Calculated properties

With PBEsol on r2SCAN geometries, we obtain for vacancy-assisted Ge migration in divanadium nitride (V2N) (#162) (on V's site, paired with a vacancy of V) (remark: not checked against measurements; the host rearranges differently round the pair and the lone vacancy) a solute–vacancy binding enthalpy at 0 K (positive when the pair is bound) of 0.97 eV.
Calculations on K migration by the vacancy mechanism in Ti2CN (I41/amd) (an ordered alloy, on Ti's site, paired with a vacancy of Ti) with RPBE on r2SCAN geometries (remark: not checked against measurements; the host rearranges differently round the pair and the lone vacancy) yield a solute–vacancy binding enthalpy at 0 K (positive when the pair is bound) of 0.84 eV.
With r2SCAN, we obtain for vacancy-assisted Na migration in rhodium aluminide (RhAl) (#221) (on Rh's site, paired with a vacancy of Rh) (remark: not checked against measurements) a solute–vacancy binding enthalpy at 0 K (positive when the pair is bound) of 0.14 eV.
With RPBE on r2SCAN geometries, we obtain for Co migration by the vacancy mechanism in ZrSi2 (Cmcm) (on Si's site, paired with a vacancy of Si, axes c < a < b) (remark: not checked against measurements) a solute–vacancy binding enthalpy at 0 K (positive when the pair is bound) of 0.84 eV.
Calculations on vacancy-assisted Ga migration in Ni2Al3 (#164) (on Ni's site, paired with a vacancy of Ni) with PBEsol on r2SCAN geometries (remark: not checked against measurements) yield a solute–vacancy binding enthalpy at 0 K (positive when the pair is bound) of 0.19 eV.
Calculations on Os migration by the vacancy mechanism in PtAl2 (Fm-3m) (on Al's site, paired with a vacancy of Al) with PBEsol on r2SCAN geometries (remark: not checked against measurements) yield a solute–vacancy binding enthalpy at 0 K (positive when the pair is bound) of 0.88 eV.
With optB86b-vdW on r2SCAN geometries, we obtain for vacancy-assisted Mg migration in hafnium carbide (HfC) (#225) (on Hf's site, paired with a vacancy of Hf) (remark: not checked against measurements) a solute–vacancy binding enthalpy at 0 K (positive when the pair is bound) of 1.52 eV.
With optB86b-vdW on r2SCAN geometries, we obtain for vacancy-assisted Bi migration in tantalum nitride (TaN) (#189) (on Ta's site, paired with a vacancy of Ta) (remark: not checked against measurements; may not be converged with the cell's size) a solute–vacancy binding enthalpy at 0 K (positive when the pair is bound) of 0.06 eV.